According to HSE06, orthorhombic ordered In<sub>0.5</sub>Al<sub>0.5</sub>As<sub>0.5</sub>Sb<sub>0.5</sub> (P222<sub>1</sub>) has a min. optical phonon freq. at Γ (imag. as negative) of 48.49 cm^-1.